DFT (LDA) gives Ge5Si4C3 (Pm) (+3.6% shear strain between [001] and [010]) a density of states within about 0.4 eV of the Fermi level of 0.098 states/eV per atom.
DFT-r2SCAN gives Ta2TiMo9 (Immm) a formation energy of -0.14 eV/atom.
DFT-r2SCAN predicts that Cs2AgSiBr5Cl (I4mm) has a bulk modulus of 26 GPa.
DD-RSH-CAM+SOC gives monoclinic C4Te6 (P2_1/c, #14) a calculated band gap of 0.94 eV.
r2SCAN-L predicts that orthorhombic PbHg4SeTe4 (Imm2, #44) has a hole mass (harmonic mean over directions) of 2.617 m_e.
MACE-MPA-0 (machine-learned potential) gives rhombohedral LuCuO2 (R-3m, #166) a volume of 14.7 Å³/atom.
DFT-r2SCAN predicts that tetragonal Rh3NiAl4 (P4/mmm, #123) has an elastic constant C33 of 276.7 GPa, an elastic constant C44 of 121.5 GPa, a Poisson's ratio (Hill average) of 0.296, a longitudinal speed of sound in a polycrystal of 6.585 km/s, a transverse speed of sound in a polycrystal of 3.543 km/s and an elastic Debye temperature of 502.7 K.
DFT-PBEsol gives rhombohedral RbCeS2 (R-3m, #166) a largest spin moment on one atom of 0.914 μB.
DFT-r2SCAN predicts that trigonal ordered Ta0.5Nb0.5N (P-3m1, #164) ((11-20) plane strained biaxially by -0.75%) has a lattice constant a of 2.908 Å, a lattice constant c of 5.824 Å, a density of 11.67 g/cm³, a mean distance to the nearest neighbour of 2.214 Å, a shortest distance from Nb to its first shell of neighbours of 2.244 Å and a longest distance from Nb to its first shell of neighbours of 2.249 Å.
DFT-PBEsol gives triclinic CaMgMo2N6 (P1, #1) ((010) plane strained biaxially by -2%) (remark: doubtful: it relaxed to a cell whose proportions differ from the given one's by over 8%) a calculated smallest direct gap of 0.251 eV.
MACE-MPA-0 (machine-learned potential) predicts that rhombohedral V4Cr (R-3m, #166) (uniaxially strained by -3% along [0001]) has an energy relative to the unstrained cell of 4.480 meV/atom and a uniaxial stress, positive in tension of -3.764 GPa.
DFT-HSE06 gives triclinic ordered Ag2ZnSn0.5Si0.5O4 (P1, #1) ((100) plane strained biaxially by -2.4%) a volume of 13.9 Å³/atom.
DFT-HSE06 predicts that tetragonal ZrNiPdSi2 (I-4m2, #119) has a formation energy of -0.87 eV/atom.
DFT-HSE06 gives monoclinic MoCuCo (P2_1/m, #11) (keeping the MoIrCo lattice) a density of states within about 0.2 eV of the Fermi level of 0.337 states/eV per atom.
SevenNet-l3i5 (machine-learned potential) predicts that KCoF3 (P4/mmm) (-0.75% uniaxial strain along [001]) has an energy relative to the unstrained cell of 0.240 meV/atom and a uniaxial stress, positive in tension of -0.759 GPa.
DFT-r2SCAN predicts that tetragonal NiCo2Al3 (I4/mmm, #139) has a bulk modulus of 177 GPa.